Computed values

Compound & Space group & lab value & Functional & Result \\
\hline
monoclinic RbK₃Ge₂As₄ & Cm & - & HSE06 hybrid DFT & ρ 3.365 g/cm3; average distance from each atom to its closest neighbor 2.862 Å; unit-cell edge length a 15.28 Å; unit cell dimension b 6.602 Å; c 7.152 Å; β (conventional cell) 117.7 deg \\
K2AlInO4 & P2/m & - & r2SCAN meta-GGA & ρ 4.578 g/cm3; average distance from each atom to its closest neighbor 2.182 Å; unit-cell edge length a 5.438 Å; unit cell dimension b 3.131 Å; c 6.309 Å; β (conventional cell) 106.5 deg \\
cubic AlCuRhTi & F4̄3m & - & r2SCAN meta-GGA & ρ 7.250 g/cm3; average distance from each atom to its closest neighbor 2.618 Å; unit-cell edge length a 6.046 Å; average Rh-site bond length (8 nearest neighbors) 2.618 Å \\
orthorhombic SO₂ & Ama2 & SO2 (phase not stated): density = 1.928 g/cm³ (82 K) & DFT (PBEsol) & ρ 2.443 g/cm3; average distance from each atom to its closest neighbor 1.525 Å; unit-cell edge length a 4.818 Å; average S-site bond length (3 nearest neighbors) 1.600 Å \\